DFT results

[DFT (r2SCAN)] Y3N (P3m1, #156): density = 4.90 g/cm3, cohesive energy per atom = 5.24 eV per atom, density of states at the Fermi energy = 0.46 per eV per atom
[DFT (r2SCAN)] cubic double perovskite BaBiO3: formation enthalpy = -1.97 eV per atom
[DFT (r2SCAN)] Ir2Si3 (P-3m1, #164): net spin moment = 0.00 μB/atom
[DFT (r2SCAN)] Mn2CoSi (P4/nmm): density = 6.81 g/cm3, formation energy with respect to competing phases = 45 meV/atom, cohesive energy per atom = 4.29 eV per atom, density of states at the Fermi energy = 0.45 per eV per atom
[r²SCAN+rVV10] Mg4BAsSe4 (Cmc2_1, #36): density = 4.35 g/cm3, formation energy with respect to competing phases = 70 meV/atom, cohesive energy per atom = 3.88 eV per atom
[r²SCAN+rVV10] Si2Sb2Te (Cmc2_1, #36): net spin moment = 0.00 μB/atom
[DFT (r2SCAN)] kesterite Ag2ZnSiS4: bulk modulus B = 68 GPa
[DFT (r2SCAN)] Ti7Ge (Fm-3m): cell volume per atom = 16.6 Å3/atom
[DFT (r2SCAN)] La6Gd2O11 (Pm): net spin moment = 0.00 μB/atom
[r²SCANh] Na2Ga2Te3 (R32, #155): calculated band gap Eg = 2.18 eV
[DFT (r2SCAN)] ordered HfI1.5Br1.5 (P-62m, #189): G-modulus = 5 GPa, Young's modulus = 11 GPa
[r²SCAN+rVV10] Gd2SnO5 (P2_12_12_1, #19): formation enthalpy = -3.09 eV per atom
[r²SCAN+rVV10] ZrMoO5 (Pnma): net spin moment = 0.00 μB/atom
[DFT (r2SCAN)] NbO (Pm-3m, #221): density = 7.23 g/cm3, cohesive energy per atom = 6.85 eV per atom, density of states at the Fermi energy = 0.346 per eV per atom; vs experimental value: density 7.3 g/cm³ (X-ray), cohesive energy 7.3 eV per atom (heat of atomization of crystalline solid)
[r²SCAN+rVV10] AgGeSiTe4 (P21/c): formation enthalpy = 0.00 eV per atom
[DFT (r2SCAN)] Hf3O5 (Cc): formation enthalpy = -3.50 eV per atom
[DFT (r2SCAN)] ZrFe5Ge (Cmcm, #63): cell volume per atom = 13.3 Å3/atom
[r²SCAN+rVV10] ordered Cs0.5Rb0.5Cu2F6 (I-4m2, #119): formation enthalpy = -2.16 eV per atom
[r²SCAN+U+rVV10] CoSn2O6 (P42/mnm): formation enthalpy = -1.54 eV per atom
[DFT (r2SCAN)] AlHfVO6 (Cm): net spin moment = 0.00 μB/atom
[DFT (r2SCAN)] Co7H (R-3m, #166): cell volume per atom = 9.8 Å3/atom
[DFT (r2SCAN)] Sr2NbO4 (I4/mmm, #139): formation enthalpy = -3.04 eV per atom
[DFT (r2SCAN)] YCoIn2 (Imma, #74): cell volume per atom = 21.5 Å3/atom
[DFT (r2SCAN)] Ta2MnB4(112) surface (Immm, #71): specific surface energy = 2.63 J m-2
[DFT (r2SCAN)] In2Al (P4/nmm): density = 6.15 g/cm3, cohesive energy per atom = 2.77 eV per atom, density of states at the Fermi energy = 0.43 per eV per atom
[r²SCAN+rVV10] Ca4AuSb3 (C2/c): density = 4.71 g/cm3, formation energy with respect to competing phases = 72 meV/atom, cohesive energy per atom = 3.67 eV per atom
[DFT (r2SCAN)] Cr2Si (I4/mmm): density = 6.24 g/cm3, formation energy with respect to competing phases = 130 meV/atom, cohesive energy per atom = 3.95 eV per atom, density of states at the Fermi energy = 1.03 per eV per atom
[DFT (r2SCAN)] Mn4Fe2Ga3 (P-3m1, #164): formation enthalpy = -0.13 eV per atom
[DFT (r2SCAN)] Hf3O (R-3c, #167): cell volume per atom = 17.1 Å3/atom
[r²SCAN+rVV10] AuCAs (P2/m, #10): formation enthalpy = 0.03 eV per atom
[DFT (r2SCAN)] Ba2Y2S5 (Pmc2_1, #26): density = 4.13 g/cm3, formation energy with respect to competing phases = 54 meV/atom, cohesive energy per atom = 5.43 eV per atom
[DFT (r2SCAN)] MnGaN2 (I-42d), (213) surface: specific surface energy = 1.56 J m-2